First-principles data

| Compound | Space group | System | Method | Remark | Result |
|---|---|---|---|---|---|
| ordered Ga0.875Al0.125As | F-43m, #216 | B substituting for Ga, ordered alloy, Wyckoff position 4a, neighbors: 4 As, mean distance 2.46 Å, optimal growth conditions for incorporation on this site, element-referenced chemical potentials B: -0.24 eV, Ga: -0.9 eV | r²SCAN with HSE06 band edges | not checked against measurements | formation energy E_f of the defect with charge 0 for a Fermi level at the top of the valence band 1.07 eV; midgap formation energy 1.07 eV |
| amorphous Ga-Zn oxide (Ga:Zn = 1:1) | - | O atom (bonded to 2 Ga and 1 Zn; 3.21 Å from the defect) at an O vacancy holding one H (charge -1; as H on metal; the missing O was bonded to 2 Ga and 2 Zn; nearest metals Ga at 1.1 Å, Ga at 1.7 Å, Zn at 2.3 Å, Zn at 2.4 Å and Zn at 3.5 Å) | HSE06 on r²SCAN geometries | such values missed their lab check; a learned potential made the glass; metals trap two of the electrons | ¹⁷O quadrupole coupling constant (C_Q) 5.86 MHz |
| CH3OH* → CH3O* + H* on Ru(10-15) at a TMM precoverage of 2.2 nm⁻² | - | 1.35 nm² cell, tmm: trimethylenemethane | optB88-vdW//rev-vdW-DF2 | not checked against measurements; the layer rearranges into a lower form than its reference; the layer has a lower arrangement that the search missed; the search may have missed a lower arrangement of the layer | energy change of the surface reaction, each species adsorbed on its own -0.89 eV |
| TiTaN2 | I4_1/amd, #141 | one F atom captured by the N monovacancy, F with 3 Ta, 3 Ti, 12 N neighbours, energy includes forming the N vacancy, reference states F2 gas for the impurity and pure N for the removed atom | PBEsol on rescaled r²SCAN geometries | not checked against measurements; the real crystal is probably full of vacancies, unlike this ideal one | dissolution energy neglecting zero-point vibrations 0.23 eV; zero-point-corrected dissolution energy (zero-point term from r²SCAN) 0.24 eV |
| interstitial H defect in the near-interface region of a HfO2/SiO2/Si0.75Ge0.25(001) stack with the Si0.75Ge0.25 strained to match Si | - | 1.4 Å deep in a-SiO2 from interface 1 (top (001) surface of Si0.75Ge0.25), bonded to 2 Si at q = +1, to 1 Si at q = -1 | TASK | one site in one model; its rebonding leaves an atom further out short of a bond; its depth differs with its charge; the same calculation in HSE06 missed its lab check | defect effective U parameter centered on charge state 0 0.63 eV |
| amorphous form of InGaZnO4 | - | O atom (bonded to 3 In and 1 Zn; 3.96 Å from the defect) at interstitial H (charge +1; as a hydroxyl; nearest metals Ga at 2.6 Å, In at 2.7 Å, In at 2.7 Å, Ga at 3.0 Å and Zn at 3.4 Å) | DFT (r2SCAN) | such values missed their lab check; a learned potential made the glass; includes a lasting rearrangement of the glass; the sign means little, as η is near 1 | ¹⁷O quadrupole coupling constant (C_Q) -2.39 MHz; ηQ 0.99 |
| zinc-blende GaP | F-43m | Pt on Ga's site, net spin 1 μB at charge 0 and 0 μB at charge -1 | HISS | the spin is unsure | total mass-weighted distortion ΔQ (0/-1) 3.24 amu^½ Å; maximum atomic displacement between charge states 0 and -1 0.17 angstrom |
| α-cristobalite SiO2(101) with 4.9 single silanols per nm² | - | reaction O-V(C5H5)* + H2O → O-V(OH)* + CpH (co-reactant's ligand exchange; following O-H* + VCp2 → O-V(C5H5)* + CpH; the grafted V is bonded to one O and one OH of the surface), 1.63 nm² cell | RPBE//r²SCAN+rVV10 | not checked against measurements | adsorption energy prior to reaction, negative for binding -0.36 eV; E_rxn (separated products vs. separated reactants) 0.66 eV; energy of reaction from isolated reactants to isolated products, at the best site identified 0.65 eV; E(adsorbed products) − E(separated reactants), before desorption 0.08 eV; E_des (product) 0.58 eV |
| ordered Ga0.75Al0.25P | P-43m, #215 | Br substituting for P, ordered compound, μi set to the pure elements | r²SCAN with HSE06 band edges | not checked against measurements | midgap formation energy 1.61 eV; preferred defect charge q with the electron chemical potential at mid-gap 2 e |
| hafnon (hafnium orthosilicate) | - | B substituting for Si neighboring a H interstitial, charge +1, spin 1/2, about C1 symmetry, nucleus: Si with 4 O at 1.62 to 1.63 Å, 3.2 Å from the atom with the most spin | r²SCAN on HSE06 geometries | - | Voronoi atomic spin population ρ -0.001 electrons |
| surface reaction SiCl2CH3* → CH3* + SiCl2* on tetragonal MoSi2(110) (Mo/Si termination) | - | - | optB88-vdW//rev-vdW-DF2 | not checked against measurements | energy change of the surface reaction, each species adsorbed on its own 0.68 eV |
| gas-phase ligand exchange WH2Cp2 + Al(C2H5)3 → WH(C2H5)Cp2 + AlH(C2H5)2 | - | - | PBE0-D3(BJ)//ωB97X-D3(BJ) | not checked against measurements | 298 K activation enthalpy for the singlet channel measured from the separated-reactant asymptote 141.9 kJ/mol |
| gas-phase abstraction Rh(EtCp)(cod) + CH3 → Rh(cyclo[C(CHCH3)CHCHCHCH])(cod) + CH4 | - | cod: 1,5-cyclooctadiene | ωB97M-V//ωB97X-D3(BJ) | - | Eckart tunneling coefficient of the highest-lying transition state at 100 °C 7.5; Eckart tunneling coefficient of the highest-lying transition state at 200 °C 3.3; Eckart tunneling coefficient of the highest-lying transition state at 300 °C 2.2; Eckart tunneling coefficient of the highest-lying transition state at 400 °C 1.8 |
| pristine β-Si3N4(10-10) | - | Al atom (in CH3Al; bonded to C, and to 3 N of the surface) of reacted AlMe3 (split into CH3Al (on N) and 2 × CH3 (on Si)), adsorption density 0.76 nm⁻² | r²SCAN on r²SCAN+rVV10 geometries | other products may be lower | ground-state Bader charge of Al 2.34 e; final-state Bader charge of Al, including the core-hole charge 2.53 e; screening electrons gained by the adsorbate with the core hole (Bader count, which overstates charge transfer) 0.46 |
| w-Al0.67Sc0.33N:(Hf,C) with Hf substituting 4.17% of cations and C substituting 4.17% of anions | - | 0 GPa, one Al30Sc16Hf2C2N46 quasirandom supercell, spatially uniform +P to −P switching through P6_3/mmc | HSE06 on r²SCAN+rVV10 geometries | - | computed energy gap (at the transition state) 1.99 eV |
| regular Al-O bond in the near-interface region of Al2O3 on the As-terminated (001) surface of In0.5Ga0.5As | - | 1.0 Å into the amorphous Al2O3 from interface 1, the upper As-terminated (001) face of In0.5Ga0.5As against Al2O3, total charge 0, reaction: Al-O + NH3 → Al-NH2 + H-O | DFT (r2SCAN) | one path at one site in one model; the bonds that change differ from those named; an end point may not be fully relaxed; the products have a lower arrangement; only H's modes are counted; not checked against measurements | zero-point energy correction to the forward activation energy, with hydrogen -0.146 eV; ΔZPE of the forward barrier for D -0.103 eV; zero-point energy correction to the reverse barrier for hydrogen -0.106 eV; ΔE_ZPE,rev (D) -0.075 eV; zero-point energy contribution to ΔE of reaction, with hydrogen -0.040 eV; ZPE(final state) − ZPE(initial state), D isotope -0.028 eV |